the reaction NbBr5* → NbBr4* + Br* on Si-terminated NbSi2(10-12) precovered with 6.5 Br per nm² (1.53 nm² cell) was studied in harmonic transition-state theory on rev-vdW-DF2 (remark: this method missed its lab check on clean surfaces' barriers; the surface itself rearranges; the barrier may be far too high, as the top wasn't joined to the reactant; any barrier to entering the layer is left out; no saddle, as the path falls straight to the products; may be too fast, as any rise to the separated fragments isn't counted), where its log10 of the reaction probability per collision from the gas (300 °C, if the layer doesn't block it) equals -4.5.